Calculated properties

r2SCAN and r2SCAN+rVV10 run on triclinic Cs2Hg3Sn2S8 (P-1) finished: high-frequency dielectric constant = 5.08, phonon contribution to the static permittivity = 5.94, optical refractive index = 2.25, Δn = 0.175, reflectance in the transparent region below the gap = 0.148, high-frequency polarizability α_∞ = 59.9 Å³ per formula unit
r2SCAN+rVV10 run on TiF4 (Pnma) finished: volume = 13.4 Å³/atom
r2SCAN + spin-orbit coupling run on monoclinic Pb2TeO5 (C2/c), n-type carriers finished: peak τ-scaled power factor σS²/τ at 300 K = 5.6 ×10¹⁰ W/(m K² s), peak τ-scaled power factor σS²/τ at 600 K = 15 ×10¹⁰ W/(m K² s), peak τ-scaled power factor σS²/τ at 900 K = 29 ×10¹⁰ W/(m K² s)
r2SCAN run on Li6Si2O7 (P-421m) finished: minimum silicon–oxygen bond distance d_min = 1.61 Å, minimum lithium–oxygen bond distance d_min = 1.91 Å